{"compound": "Ce3CBi", "space_group": "Pm-3m, cubic", "method": "r²SCAN", "average Bader volume per Ce atom [Å3]": 23.3, "average Bader volume per C atom [Å3]": 16.0, "average Bader volume per Bi atom [Å3]": 44.0}